Computed values

DFT-r2SCAN run on CaAu4Ag2 (I4/mmm), (101) surface, 8.5 Å film finished: average nearest-neighbor distance = 2.814 angstrom, z_max − z_min of the slab's atomic positions = 6.702 angstrom, closest atom–atom distance = 2.740 angstrom
DFT-HSE06 run on ordered Mg0.8Zn0.2Ag (P4/mmm), (110) surface, 4.6 Å thick finished: work function Φ = 3.9 eV
HSE06+D3(BJ) run on GaAlSe3 (C2/m) finished: theoretical band gap E_g = 2.2 eV
DFT-r2SCAN run on TaMo7 (R-3m), (10-10) surface, 6.4 Å thick finished: work function Φ = 4.0 eV
vdW-DF3-opt2 run on TiNb2Ru3 (P-3m1), (10-10) surface, 15.2 Å thick (remark: doubtful: it includes the strain energy of another functional's geometry) finished: surface energy σ = 2.5 J/m2
MS0 run on BaNiSb (P213), (110) surface, 9.7 Å thick (remark: doubtful: it includes the strain energy of another functional's geometry) finished: surface energy σ = 0.6 J/m2
DFT-HSE06 run on NpS2 (P4/nmm), (001) surface, 14.9 Å thick finished: magnetization M = 1.3 μ_B/atom
PBEsol+DMFT run on LaVO4 (P21/c), As_O center (site 1 of 4), 1 out of 16 finished: max. long-lived d moment (PM state) = 0.189 Bohr magnetons, maximum instantaneous local moment of a d shell = 1.536 Bohr magnetons
mBEEF run on MgCu6O8 (Fm-3m), neutral Mg interstitial, 30-atom cell finished: density of states within about 0.4 eV of the Fermi energy = 0.399 states/eV per atom
DFT-PBEsol run on trirutile ZnTa2O6, Bi_Ta center, 1 out of 8 finished: ΔE_sub = 7.5 eV
DFT-PBEsol run on LaRhNiP2 (P4/nmm) finished: lowest optical phonon frequency at Γ (imaginary shown as negative) = 107.2 cm-1
DFT-r2SCAN run on Rb3TaS2Se2 (Fmm2), As_S center, dopant: As, 12.5% finished: total magnetization of the cell = 1 Bohr magnetons, highest spin moment of any atom = 0.377 Bohr magnetons